Simulation summary

Within EAM (force field), AlAg in P-6m2 (1 + 1 superlattice) (remark: doubtful: it relaxed to a cell whose proportions differ from the given one's by over 8%) is found to have a shear modulus (VRH average) of 31.08 GPa, a modulus of elasticity (Hill average) of 85.05 GPa, a νH of 0.368, a polycrystalline longitudinal elastic wave velocity vl of 4.735 km/s, a vt (polycrystal) of 2.163 km/s and a Debye temperature (elastic) of 283.1 K.